Calculated properties

PBEsol gives NiCu2Sn4 in C2/m (+1% uniaxial strain along [001]) a density of states within about 0.2 eV of the Fermi level of 0.361 states/eV per atom, an energy relative to the unstrained cell of 0.653 meV/atom and a uniaxial stress, positive in tension of 0.981 GPa.